Simulation summary

Compound & Symmetry & experiment & Theory & Shear modulus [GPa] & Young's modulus [GPa] \\
\hline
Ni₃Fe₂ & I4/mmm, no. 139 & - & r2SCAN meta-GGA & 89 & 232 \\
Ca3Ag2Al7 & R-3m & - & r2SCAN meta-GGA & 46 & 114 \\
Zr₂UN₃ & C2/m, no. 12 & - & r2SCAN meta-GGA & 122 & 311 \\
CaSrSi & Pnma, no. 62 & - & r²SCAN+rVV10 & 26 & 63 \\
Hg₂Li₆O & Fm-3m, no. 225 & - & r2SCAN meta-GGA & 13 & 33 \\
WTa₃Ti₂ & P-1, no. 2 & - & r2SCAN meta-GGA & 68 & 182 \\
WTa₄GeB₂ & I4/mcm, no. 140 & - & r2SCAN meta-GGA & 179 & 438 \\
La4ScN4 & I4/m & - & r2SCAN meta-GGA & 52 & 129 \\
LaAsO4 & I41/a & - & r²SCAN+rVV10 & 54 & 143 \\
Na2VO3 & C2/m & - & r²SCAN+rVV10 & 71 & 174 \\
WTi₂ & C2/m, no. 12 & - & r2SCAN meta-GGA & 50 & 136 \\
Cu₁₄Tl₅Se₁₀ & C2/m, no. 12 & - & r²SCAN+rVV10 & 18 & 49 \\
SrHCl & P4/nmm, no. 129 & - & r2SCAN meta-GGA & 26 & 65 \\
GaNd₃C₃ & Pmma, no. 51 & - & r²SCAN+D4 & 43 & 110 \\
Zr5TaC6 & C2/m & - & r²SCAN+rVV10 & 193 & 460 \\
PbFe₂As₂O₁₀H₂ & Cc, no. 9 & - & r²SCAN+U & 46 & 120 \\
IrLa₅Se₄ & I4/mmm, no. 139 & - & r2SCAN meta-GGA & 35 & 90 \\
Hg₃Tl₂Se₄ & C2/c, no. 15 & - & r²SCAN+rVV10 & 13 & 34 \\
2H-WS₂ & P6₃/mmc, no. 194 & WS2 (P63/mmc): Young's modulus = 302.4 GPa (monolayer) & r²SCAN+rVV10 & 43 & 104 \\
Ga₃Fe₂Mn₄ & P-3m1, no. 164 & - & r2SCAN meta-GGA & 44 & 115 \\
Lu₅S₂ & C2/c, no. 15 & - & r2SCAN meta-GGA & 27 & 72 \\
Ta₂NdN₄ & Pnma, no. 62 & - & r2SCAN meta-GGA & 138 & 349 \\
Mo₂Nb₆Hf & C2/m, no. 12 & - & r2SCAN meta-GGA & 39 & 109 \\
Sc₈BiS₄ & I4/m, no. 87 & - & r²SCAN+rVV10 & 33 & 87 \\